With ωB97M-V//ωB97X-D3(BJ), we obtain for the gas-phase dissociation HfBr(NMe2)3⁻ → Hf(NMe2)3⁻ + Br (remark: not checked against measurements; the ion is at best metastable; a dipole-bound anion wouldn't show in this basis) a dissociation energy at 0 K of 4.54 eV. Calculations on Si on O's site in anatase TiO2 (I41/amd) (with the pure elements as reservoirs) with rev-vdW-DF2 with HSE06 band edges (remark: an unsure finite-size correction; not checked against measurements) yield a formation energy with Fermi level in mid gap of -4.65 eV and a most stable charge with Fermi level in mid gap of 6 e. With DFT-PBEsol, we obtain for Cu3AsS4 (P-43m) (r2SCAN structure) a product ρλ of resistivity and mean free path (constant mean free path) of 34.5 ×10⁻¹⁶ Ω m². Calculations on an O atom (bonded to 1 Ga and 2 Zn; 3.04 Å from the defect) at an O vacancy (charge +2; the missing O was bonded to 1 In and 3 Zn; nearest metals Zn at 2.2 Å, In at 2.2 Å, Zn at 2.4 Å, Zn at 2.5 Å and Zn at 3.3 Å) in a-InGaZnO4 with DFT (r2SCAN) (remark: such values missed their lab check; a learned potential made the glass) yield a quadrupole coupling C_Q of ¹⁷O of 4.79 MHz and a field-gradient asymmetry η of 0.89. With HSE06 on r2SCAN+rVV10 geometries, we obtain for GaN, layered hexagonal, buckling suppressed by constraint, Y dopant on 33.3% of cation sites (+3% biaxial strain relative to the wurtzite phase's (0001) plane, one Ga32Y16N48 SQS cell) (remark: not checked against measurements) an energy relative to the wurtzite film of 226.6 meV per formula unit. Calculations on H interstitial in 1:2:1 (In:Ga:Zn) amorphous In-Ga-Zn oxide (171-atom supercell, sample 1, EF at the CBM, referenced to ½H2) with DD-PBE0 (remark: a learned potential made the glass; not checked against measurements; includes a lasting rearrangement of the glass) yield a formation energy at the most stable site (charge -1, as a hydroxyl beside two trapped electrons) of -0.14 eV. With LAK on r2SCAN geometries, we obtain for rhombohedral (R3m) InGaZnO4 in which 4% of the Ga is replaced by Sb ([Sb] = 4.9×10²⁰ cm⁻³) (Ga/Zn layer-ordered crystal, periodic neutral dopants, pristine r2SCAN cell, no SOC) (remark: not checked against measurements; the conduction band edge is ill-defined) a shift on doping of the lowest level into which the conduction band edge splits of -0.496 eV, a spectral weight of the lowest level into which the conduction band edge splits of 56 %, a shift on doping of the second-lowest level into which the conduction band edge splits of 0.473 eV and a spectral weight of the second-lowest level into which the conduction band edge splits of 43 %. Calculations on cadmium on a gallium site at an antiphase domain boundary lying on (110) in gallium(III) arsenide (F-43m) (after in-plane rigid-body translation from the ideal structure, charge state -1, relative to the same site in the bulk) with PBEsol on rescaled r2SCAN geometries (VASP) (remark: not checked against measurements; the reference site may not be converged) yield a site energy (0.9 Å from the fault's middle, beside 1 Ga and 3 As) of 0.203 eV and a site energy (3.0 Å from the fault's middle, beside 4 As) of -0.108 eV. With ωB97M-V//ωB97X-D3(BJ), we obtain for gaseous MgMe (name: methylmagnesium) a Mg 3s share of the orbital emptied by vertical ionization of 65 %, a C 2p share of the orbital emptied by vertical ionization of 19 %, a C 2s share of the orbital emptied by vertical ionization of 5 %, a share of the orbital emptied by vertical ionization that lies outside the free atoms' occupied shells of 12 % and a root-mean-square radius of the orbital emptied by vertical ionization of 2.0 Å. Calculations on the gas-phase reaction RhCp(CO)(PEt3) → RhCp(PEt3) + CO with a collision-limit estimate on ωB97M-V//PBE0-D3(BJ) (remark: not checked against measurements; a ground state's spin is unsure) yield a log10 of an upper bound on the high-pressure rate constant in s⁻¹ (200 °C) of -7.1, a log10 of an upper bound on the high-pressure rate constant in s⁻¹ (300 °C) of -2.7 and a log10 of an upper bound on the high-pressure rate constant in s⁻¹ (400 °C) of 0.3. With r2SCAN with HSE06 band edges, we obtain for a Sr dopant on a Ga site in gallium(III) nitride (dopant-favourable growth limit, (Δμ_Sr, Δμ_Ga) = (-1.27, -0.27) eV with respect to the elements) (remark: not converged with the cell's size; not checked against measurements) a formation energy with Fermi level at valence band top (charge +1) of 3.95 eV, a formation energy with Fermi level at valence band top (charge -1) of 5.32 eV and a formation energy with Fermi level in mid gap of 3.72 eV. Calculations on the ligand substitution reaction [In(H2O)6]³⁺ + CH4N2S → [In(CH4N2S)(H2O)5]³⁺ + H2O in water (ligand, in any protonation state: thiourea) with ωB97M-V/SMD//B3LYP-D4 with no outer waters (remark: this method missed its lab check; the method's mean absolute error on like measurements is 8.1 log units) yield a log10 of the binding constant at 25 °C of 2.2 and a standard Gibbs energy of reaction at 25 °C of -12.4 kJ/mol.